Pd5Ge (C2/m, #12) by vdW-DF3-opt1 → density of states within about 0.2 eV of the Fermi level 0.625 states/eV per atom
Ru4CoAl5 (P4/mmm, #123) by PBEsol → density of states within about 0.2 eV of the Fermi level 0.716 states/eV per atom, shear modulus (Hill average) 113.8 GPa, Young's modulus (Hill average) 290.0 GPa, elastic constant C11 327.5 GPa, elastic constant C12 154.2 GPa, elastic constant C13 154.1 GPa